Computed values

Formula	Symmetry	System	Functional	Remark	Result
tetragonal SrTiO3	I4/mcm	Co on Ti's site, charge +1, spin 1, about C1 symmetry, nucleus: Co with 6 O at 1.75 to 1.99 Å, part of the defect and with the most spin	r²SCAN on HSE06 geometries	a lower, rearranged state exists; some of the distortion may be the host's own	net spin on the atom (in its Voronoi cell) 1.400 electrons
reaction CHCHCCC* → CHCHC* + C2* on Al/Cu-terminated η2-CuAl(001) (axes b < c < a)	-	-	rev-vdW-DF2	this method missed its lab check; the surface itself rearranges	activation barrier from the adsorbed reactant 1.51 eV
Zn2SnO4	P4122	Na on Zn's site, on the 4a site with 6 O neighbours at a mean 2.12 Å, in the growth that favours it most, with chemical potentials relative to the elements of -2.42 eV for Na and -2.18 eV for Zn	r²SCAN with HSE06 band edges + a polaron self-interaction correction	not checked against measurements	formation energy with Fermi level at valence band top (charge 0) 2.15 eV
the aqueous cleavage of the Al-N bond of Al(OH)F(H2O)-NHAl(OH)2(H2O) (a cluster model of AlN) by OH⁻	-	3 further explicit waters, etchant at 1 mol/L, hydrolysis	ωB97M-V/C-PCM//B3LYP-D4	this method missed its lab check; the change with temperature is unreliable; the metal has fewer neighbors than in many solids, so may react far more easily than its film; the metal may hold too few waters; ωB97M-V's barriers on metals are below measured ones; forms with a further bridge, which can be much lower, were left out	log10 of the Eyring rate per bond in s⁻¹ (80 °C, 1 mol/L of etchant) 7.6
Ge–N bond breaking by acid (H3O⁺) hydrolysis at an oxidized germanium nitride surface in water (cluster model: GeF3-NHGe(OH)3)	-	3 further explicit waters, etchant at 1 mol/L, associative path	PBE0-D3(BJ)/SMD//B3LYP-D4	this method missed its lab check; probably too high, as the hydronium must stay beside the bond	Gibbs energy of the fourth intermediate relative to the separated reactants (adduct, 25 °C) -34.6 kJ/mol; Gibbs energy of the fifth transition state relative to the separated reactants (Ge-N breaks, 25 °C) 14.0 kJ/mol; Gibbs energy of the product complex relative to the separated reactants (25 °C) -41.5 kJ/mol
hydroxylated monoclinic HfO2(001), with 7.6 bridging OH per nm², then modified (OH replaced by Br: 3.8 per nm²)	-	recoil ejection of HfBr from the surface, kick along the outward normal to the group HfBr as a whole with ligands that it shared with its neighbours, which has 5 Hf-O and 1 Br-Hf bonds to the surface and whose Hf lies 2.60 Å below the highest atom, 1.06 nm² cell at 0 K, one trajectory after a recoil of 11.91 eV, the departing fragment being the kicked atoms with any ligands that hung on them, less any that have broken away	r²SCAN molecular dynamics	may be off, as the trajectory didn't conserve energy well	greatest force pulling the departing fragment back 5.84 eV/Å; rise of the departing fragment at the greatest force 0.59 Å
Ga-doped Si3Ge (P-4m2, 1.56% of Ge sites substituted, 1.9×10²⁰ cm⁻³)	-	ordered alloy, periodic array of neutral dopants, at the undoped r2SCAN lattice, no spin-orbit coupling	DFT (r2SCAN)	the same calculation in HSE06 missed its lab check	calculated change in the band gap (undoped host with as many holes in jellium) 0.004 eV; optical effective mass (undoped host with as many holes in jellium) 0.315 m_e; unscreened plasma energy (undoped host with as many holes in jellium) 0.908 eV
nickel monoaluminide	Pm-3m	free-standing 1.92 nm diameter [111] nanowire, 122 atoms per repeat, as Al61Ni61, 300 K, current along the wire	DFT (r2SCAN)	not checked against measurements	ballistic conductance 29.2 G₀; ballistic conductance per cross-sectional area 0.784 ×10¹⁵ S/m²; ratio to the bulk's ballistic conductance per area 0.725; ratio to the bulk's conductivity (at the same constant relaxation time) 0.457
gaseous GeH3(NCO)	-	name: (isocyanato)germane	G0W0@ωB97X-D3(BJ)//ωB97X-D3(BJ)	-	binding energy of occupied level 1 (counted from the highest, with levels of like energy grouped) 11.1 eV; binding energy of occupied level 2 (counted from the highest, with levels of like energy grouped) 13.4 eV; binding energy of occupied level 3 (counted from the highest, with levels of like energy grouped) 15.7 eV; binding energy of occupied level 4 (counted from the highest, with levels of like energy grouped) 15.9 eV; binding energy of occupied level 5 (counted from the highest, with levels of like energy grouped) 17.4 eV
reaction Al(iPr-amd)I2* → AlI2* + iPr-amd* on Al/Cu-terminated θ-CuAl2(101)	-	iPr-amd: N,N'-diisopropylacetamidinate	harmonic transition-state theory on r²SCAN+rVV10//rev-vdW-DF2	the same calculation in rev-vdW-DF2 missed its lab check on barriers	log10 of the forward rate constant in s⁻¹ (200 °C) 8.7; log10 of the forward rate constant in s⁻¹ (300 °C) 9.5; log10 of the forward rate constant in s⁻¹ (400 °C) 10.0; log10 of the backward rate constant in s⁻¹ (300 °C, per site at unit coverages) 9.3; log10 of the reaction probability per collision from the gas (300 °C) 0.0
the reaction H2O* → OH* + H* on Ru(0001) precovered with 1.9 (MeCp) per nm²	-	1.59 nm² cell	rev-vdW-DF2	not checked against measurements	reaction energy (each species adsorbed separately) -0.66 eV
cleavage of the Si–O bond by H3PO4 in water for the Si(GeH3)3-OH cluster model of SiGe	-	3 further explicit waters, etchant at 1 mol/L, direct path with no adduct	r²SCAN-D4/SMD//B3LYP-D4	this method missed its lab check	Gibbs energy barrier at 25 °C (largest rise from the reactants or any minimum reached first) 70.1 kJ/mol; log10 of the Eyring rate per bond in s⁻¹ (25 °C, 1 mol/L of etchant) 0.5